Calculated properties

Within DFT-LDA, Ni$_{2}$PdS$_{4}$ (I4$_{1}$/amd, No. 141) is found to have a near-Fermi-level density of states (DOS, window half-width ≈ 0.4 eV) of 0.578 states/eV per atom.
NiSbO$_{2}$ (C222$_{1}$, No. 20) was studied in PET-OMat-S (machine-learned potential), where its atomic volume equals 14.1 Å³/atom.
Nb$_{3}$Ti$_{3}$Ge$_{2}$Si (P31m, No. 157) was studied in r2SCAN meta-GGA, where its lattice parameter a equals 6.839 Å and its cell length c equals 3.606 Å.
A Hf-for-Ti substitution (HfTi) (site 2 of 3) in AlCu$_{2}$Ti (P4mm, No. 99) (site fraction 1/12) was studied in r2SCAN+SOC (remark: doubtful: it includes the strain energy of another functional's geometry), where its energy of substitution equals 0.12 eV.
The (100) surface of Hf2RuSi2 (P4/mbm) (12.5 Å film) was studied in HSE12s (remark: doubtful: it includes the strain energy of another functional's geometry), where its surface formation energy equals 2.57 J m-2.
A (110) slab of FeMn$_{4}$Ta$_{5}$ (P4/mmm, No. 123) (t$_{film}$ = 4.3 Å) was studied in DFT (PBEsol), where its mean NN distance equals 2.433 Å, its film thickness t from the outermost nuclear positions equals 2.203 Å and its separation of the closest pair of atoms equals 2.421 Å.
A (110)-cut slab of SnCaO$_{3}$ (~12 Å thick, indexed on the ordered crystal's axes) was studied in DFT (PBEsol), where its lattice parameter a equals 5.394 Å, its b lattice parameter equals 7.526 Å, its mean NN distance equals 2.078 Å and its thickness d from the bottommost to the topmost atom equals 10.85 Å.
A (100) slab of NbFr$_{2}$SeBr$_{5}$ (I4mm, No. 107) (t$_{film}$ = 15.1 Å) was studied in r2SCAN meta-GGA, where its calculated lowest direct bandgap equals 1.630 eV.
Within DFT (PBEsol), NbTaZnSr$_{3}$O$_{9}$ (P3m1, No. 156) (remark: doubtful: the cell and its end members may not have kept one structure) is found to have an energy relative to the composition-weighted average of Sr$_{3}$ZnTa$_{2}$O$_{9}$ and Sr$_{3}$ZnNb$_{2}$O$_{9}$ in their P$\bar{3}$m1 forms of -0.291 meV/atom.
Within r2SCAN meta-GGA, Ga$_{3}$Al$_{3}$N$_{2}$P$_{3}$As (Cm, No. 8) is found to have a mass density of 3.948 g/cm³, a mean NN distance of 2.125 Å, a lattice parameter a of 6.247 Å, a b lattice parameter of 10.95 Å, a cell length c of 6.313 Å and a lattice parameter β (conventional cell) of 108.8 deg.
Within r2SCAN meta-GGA, a neutral Fe antisite on the Co site (FeCo) in GaCoFeTi (F$\bar{4}$3m, No. 216) (relative to the pure elements, supercell of 32 atoms) is found to have an E$_{f}$ of 0.67 eV.
Within PET-MAD-S 1.6 (machine-learned potential), a neutral In antisite on the Ag site (InAg) (site 2 of 3) in In$_{2}$Ag$_{5}$Au (Pbam, No. 55) (relative to the pure elements, supercell of 32 atoms) is found to have an E$_{f}$ of 0.08 eV.
Within r2SCAN+SOC, a (001) slab of WTa$_{2}$ (I4/mmm, No. 139) (t$_{film}$ = 4.9 Å) is found to have an electron work function of 3.62 eV.
Within r2SCAN meta-GGA, WCu$_{2}$O$_{4}$ (P$\bar{1}$, No. 2) is found to have a ΔH$_{f}$ of -1.49 eV atom⁻¹.
A (101) slab of CoRu$_{4}$Hf$_{5}$ (P4/mmm, No. 123) (t$_{film}$ = 12.5 Å) was studied in HISS, where its electron work function equals 3.43 eV.
Within PET-MAD-S 1.6 (machine-learned potential), YPd6Zn5 (Cmmm) is found to have a bulk modulus B$_{0}$ of 121 GPa.